wurtzite GaN, sulfur–cadmium complex (S_N–Cd_Ga), charge +1, spin 1/2, about C1 symmetry, nucleus: Ga with 4 N at 1.94 Å, 1.94 Å from the atom with the most spin / HSE06 (remark: the isotropic part lacks core polarization) / isotropic hf interaction constant a of ⁶⁹Ga -97.1 MHz / Ga-69 dipolar hyperfine constant A_dip (A∥ = A_iso + 2A_dip) 1.65 MHz